compound, symmetry, system, method, remark, result
low-density amorphous InGaZnO4 (4.75 g/cm³), -, "O atom (bonded to 2 In and 1 Ga at 1.84 to 2.14 Å), quenched, defect-free, sample ID 1", LAK on r2SCAN geometries, such values missed their lab check; a learned potential made the glass, quadrupole coupling C_Q of ¹⁷O 4.08 MHz
the gas-phase reaction CH3CH(CH3)CH3 → CH3C(CH2)CH3 + H2, -, -, ωB97M-V//PBE0-D3(BJ), not checked against measurements, reaction enthalpy at 298 K 121.8 kJ/mol
Ruddlesden-Popper Ba3Zr2O7, -, "(001) film at +2% biaxial strain, space group Cmcm", r2SCAN+rVV10, not checked against measurements, effective coordination number of Zr 6; largest displacement of Zr from its ideal site 0.04 Å; largest displacement of O from its ideal site 0.08 Å
4H-silicon carbide, -, K interstitial (K_i), DFT-HSE06, this charge state isn't settled, "distance from the K atom to its nearest neighbour, C (charge -1) 2.13 Å"
gas-phase dissociative electron attachment e⁻ + Ni(EtCp)(OH) → Ni(EtCp)⁻ + OH, -, -, ωB97M-V//ωB97X-D3(BJ), not checked against measurements; a ground state's spin is unsure, thermochemical threshold energy at 0 K 3.45 eV
amorphous InGaZnO_x (In/Ga/Zn molar ratio 1/3/6), -, "O atom (bonded to 1 Ga and 3 Zn; 2.85 Å from the defect) at interstitial H (charge -1; as H on metal; nearest metals Zn at 1.6 Å, Ga at 2.4 Å, Zn at 2.8 Å, Zn at 2.9 Å and Zn at 3.0 Å)", LAK on r2SCAN geometries, such values missed their lab check; a learned potential made the glass; usually not the lowest form at this charge, quadrupole coupling C_Q of ¹⁷O 2.10 MHz
MAX-phase V2GaC, -, -, RPBE + Boltzmann transport, the same calculation in r2SCAN missed its lab check, phonon-limited resistivity at 373 K (along a) 23.6 μΩ cm; phonon-limited resistivity at 373 K (along c) 48.9 μΩ cm; phonon-limited resistivity at 373 K (averaged over directions) 28.5 μΩ cm
B4 zinc(II) oxide, -, S substituting for O (S_O), DFT-r2SCAN, this charge state isn't settled, "distance from the S atom to its nearest neighbour, O (charge +2) 1.75 Å; displacement of the S atom from the lattice site (charge +2) 0.49 Å"
tantalum monocarbide, "Fm-3m, No. 225", Zn interstitial (Zn_i), RPBE on r2SCAN geometries, not checked against measurements, solution energy (against bulk Zn) 8.20 eV
ligand-exchange reaction Ni(tmeda)Cl2(g) + AlH3(g) → NiH(tmeda)Cl(g) + AlH2Cl(g), -, tmeda: tetramethylethylenediamine, ωB97X-D3(BJ), -, Al-Cl distance (new bond in the second product) 2.10 Å; Al-Cl Mayer bond order (new bond in the second product) 1.18; Hirshfeld charge on the Al in the second product 0.52 e
aqueous cleavage of the Si-O bond of SiF2-O in the ring SiF2O(SiH2O)3 (a cluster model of SiO2) by HF, -, "extra explicit waters: 3, etchant: 1 M, mechanism: associative", LC-ωPBE-D3(BJ)/SMD//B3LYP-D4, this method missed its lab check, "Gibbs energy of the reactant complex relative to the separated reactants (25 °C) 24.0 kJ/mol; Gibbs energy of the first transition state relative to the separated reactants (Si-F forms and H transfer, 25 °C) 26.4 kJ/mol; Gibbs energy of the first intermediate relative to the separated reactants (adduct, 25 °C) 9.8 kJ/mol; Gibbs energy of the second transition state relative to the separated reactants (Si-O forms, 25 °C) 47.0 kJ/mol; Gibbs energy of the second intermediate relative to the separated reactants (adduct, 25 °C) 36.8 kJ/mol; Gibbs energy of the third intermediate relative to the separated reactants (adduct, 25 °C) 29.9 kJ/mol"
Cl-for-Ni substitution at the (011) twin interface in MnP-type NiSi, -, one solute per 0.66 nm² of boundary area, DFT-PBEsol, not checked against measurements, segregation energy from a substitutional site in bulk NiSi (negative if bound) (most stable site) -0.81 eV